Simulation summary

rhombohedral La2MnIr3 in R-3m, (10-11) face, terminated by half a plane of Ir, with La beneath by DFT (r2SCAN) → directionally averaged tensile surface stress 2.7 N/m
orthorhombic EuAuIn4 in Cmcm, (001) face, terminated by half a plane of EuAuIn, with In beneath by DFT (r2SCAN) → directionally averaged tensile surface stress 0.5 N/m
trigonal CaMgPt2Si2 in P-3m1, (0001) face, terminated by half a plane of Ca, with PtSi beneath by DFT (r2SCAN) → directionally averaged tensile surface stress -0.1 N/m
murashkoite (iron monophosphide), (101) face, P-terminated, with P and 2 Fe beneath by DFT (r2SCAN) → directionally averaged tensile surface stress 1.2 N/m
orthorhombic TlCdBr3 in Pnma, (101) face, Br-terminated, with Tl beneath by r²SCAN+rVV10 → directionally averaged tensile surface stress 0.2 N/m
tetragonal YCoC in P4_2/mmc, (001) face, terminated by half a plane of CoC, with Y beneath by DFT (r2SCAN) → directionally averaged tensile surface stress 0.3 N/m
orthorhombic CaCoTe2O8 in Cmmm, (010) face, terminated by 2 O, with CaCoTe2O4 beneath by r²SCAN+U → directionally averaged tensile surface stress 1.3 N/m
B2 cobalt aluminide in Pm-3m, (100) face, terminated by half a plane of Al, with Co beneath by DFT (r2SCAN) → directionally averaged tensile surface stress 2.7 N/m